Calculated properties

| Crystal | Space group | Case | Method | Result |
|---|---|---|---|---|
| YSc2AlO6 | R3 | neutral Sc vacancy (site 2 of 2), 40-atom cell | PBEsol | calculated largest eigenvalue gap in the neighborhood of the Fermi level 4.329 eV; calculated highest occupied to lowest unoccupied eigenvalue gap 0.000 eV |
| InAlS2 | I4/mcm | (100) surface, 11.7 Å film | r2SCAN | surface energy 0.2 J/m^2 |